First-principles data

monoclinic BaBiO4B (C2/m, monoclinic) / HSE06 hybrid DFT / high-frequency dielectric constant ε∞ 3.66 / index of refraction 1.91 / Δn 0.203 / normal-incidence reflectivity from ε∞ 0.098 / electronic polarizability 12.3 Å³ per formula unit